HSE06 gives Co2AlSi in Fm-3m (+1.6% biaxial strain in the (110) plane, other dimensions held) a lowest ω<sub>opt</sub>(Γ) (< 0 if imaginary) of 234.9 cm-1.